amorphous InGaZnO4 generated with a cooling rate of 3 K/ps, O atom (bonded to 1 In and 3 Zn; 3.50 Å from the defect) at an O vacancy (charge 0; the missing O was bonded to 1 In, 1 Ga and 2 Zn; nearest metals Ga at 1.7 Å, Zn at 1.7 Å, In at 2.6 Å, Zn at 2.8 Å and Ga at 3.7 Å) | DFT (r2SCAN) (remark: not checked against measurements; a learned potential made the glass; with the core hole its sign may differ) | O 1s binding energy shift in the initial-state approximation, relative to the O mean in the pristine film 0.08 eV | initial-state O 1s core-level binding energy shift relative to the same atom in the defect-free structure -0.14 eV